First-principles data

Calculations on a neutral F vacancy (site 1 of 3) in Na3FeF6 [P21/c] (40-atom cell) with r2SCAN yield a calculated widest gap near the Fermi level of 2.228 eV and a calculated gap between filled and empty levels of 0.000 eV.
Calculations on W3MoSSe7 [Pm] with EV93 yield a calculated widest gap near the Fermi level of 1.091 eV and a calculated gap between filled and empty levels of 1.091 eV.
Calculations on the Te_Se defect in Mg3ZnSe4 [P-43m] (x_Te = 12.5%) with DD-r2SCANH yield a calculated widest gap near the Fermi level of 3.561 eV and a calculated gap between filled and empty levels of 3.561 eV.
Calculations on the V_Zn^{×} defect in SrZnC2N4 [P2_1/m] (32-site supercell) with rVV10 (remark: doubtful: the moment doesn't fit the electron count, so bands are partly filled on this k-mesh) yield a calculated widest gap near the Fermi level of 2.813 eV and a calculated gap between filled and empty levels of 0.000 eV.
With LDA, we obtain for the Ge_P defect (site 4 of 5) in B6P5Sb [Cm] (sublattice concentration 1/10) a calculated widest gap near the Fermi level of 0.382 eV and a calculated gap between filled and empty levels of 0.000 eV.
With PBEsol, we obtain for Nb substituting for Ta in Ta2O5 [Cmmm] (1 in 8) a calculated widest gap near the Fermi level of 1.995 eV and a calculated gap between filled and empty levels of 1.995 eV. When undoped Ta2O5 (phase not stated) is measured, the band gap is 3.9 eV.
With DD-RSH-CAM, we obtain for the Ga_In defect (next to 4 As) in In5AlP4As2 [P-4m2] (sublattice concentration 1/20) a calculated widest gap near the Fermi level of 1.256 eV and a calculated gap between filled and empty levels of 1.256 eV.
Calculations on AuCoS2 [P2/c] with HISS+SOC yield a calculated widest gap near the Fermi level of 0.869 eV and a calculated gap between filled and empty levels of 0.869 eV.
With HSE06, we obtain for the Sn_As defect (site 2 of 3) in SrPt4As6 [C2/c] (sublattice concentration 1/24) a calculated widest gap near the Fermi level of 0.200 eV and a calculated gap between filled and empty levels of 0.000 eV.
Calculations on Nb2Sb12Te21 [P1] (closely spaced dopants) with HSE06 (remark: doubtful) yield a calculated widest gap near the Fermi level of 0.425 eV and a calculated gap between filled and empty levels of 0.425 eV.
With HISS, we obtain for the Mn_Cu defect in CuI2O6 [P2_1] (sublattice concentration 1/4) (remark: doubtful) a calculated widest gap near the Fermi level of 3.212 eV.
With HSE06, we obtain for Se substituting for P in Zn3PBrI2 [Pm] (1 in 4) a calculated widest gap near the Fermi level of 2.454 eV and a calculated gap between filled and empty levels of 0.000 eV.
Calculations on MgHgZn2Te4 [I-4] with M05-2X yield a calculated widest gap near the Fermi level of 4.056 eV and a calculated gap between filled and empty levels of 4.056 eV.
With HSE06+D3(BJ), we obtain for the Mg_Sb defect (next to 3 Se and 3 Te) in Sb2Se2Te [R3m] (sublattice concentration 1/14) a calculated widest gap near the Fermi level of 0.546 eV and a calculated gap between filled and empty levels of 0.000 eV.
With r2SCAN+D4, we obtain for Cd3AsCl2Br [Pm] a calculated widest gap near the Fermi level of 1.209 eV and a calculated gap between filled and empty levels of 1.209 eV.
Calculations on the S_As defect in InAlPAs [I2_12_12_1] (sublattice concentration 1/10) with HSE06 yield a calculated widest gap near the Fermi level of 1.967 eV and a calculated gap between filled and empty levels of 0.000 eV.